Calculated properties

1. bare (0001) face of beta-Si3N4, Hf atom (bonded to 3 N and C, and to 3 N of the surface) of intact adsorbed HfCp(NMe2)3, adsorbed at a surface density of 0.67 × 10¹⁴ per cm²: r²SCAN on r²SCAN+rVV10 geometries (remark: the surface is metastable, as it has a lower form; partly dissociated, with a bond stretched by over 18%; at best metastable, as a reacted form is lower) ground-state Bader charge of Hf 2.42 e
2. (001)-oriented monoclinic HfO2 after surface hydroxylation (7.6 × 10¹⁴ OH/cm² in bridging sites), surface Hf atom (bonded to 6 O; 1.5 Å below the adsorbate-free surface's top heavy atom) beside reacted Zr(NMe2)4 (turned into C8H26N4Zr (with H2 from the slab, on O)), adsorbed at a surface density of 0.95 × 10¹⁴ per cm²: r²SCAN on r²SCAN+rVV10 geometries (remark: other products may be lower) ground-state Bader charge of Hf 2.59 e, Q_Bader of Hf (final state, incl. core-hole charge) 2.73 e